Computed values

Crystal; Symmetry; Method; Result
Sc4CoRhCu2; R-3m; DFT-r2SCAN; "volume-normalized absorption cross section of a small nanosphere in water (400–700 nm) 22 μm²/μm³; volume-normalized absorption cross section of a small nanosphere in water (700–1350 nm) 7.4 μm²/μm³"
Sr2PdAl7; P-4m2; DFT-r2SCAN; "Re εr at 633 nm wavelength -0.55; imaginary relative permittivity (2nk) at 633 nm 26"
CuMn₂(PO₄)₃; P1̄, triclinic; r2SCAN+U; calculated minimum direct band gap 0.52 eV
GdS2; P21/c; DFT-r2SCAN; "band-gap shift per unit pressure -51.7 meV/GPa; calculated dE_g/d ln V 4.24 eV; calculated direct band gap deformation potential ∂Eg,dir/∂ln V 3.55 eV; logarithmic volume derivative of the magnetic moment 0.02; incompressibility K 82.0 GPa"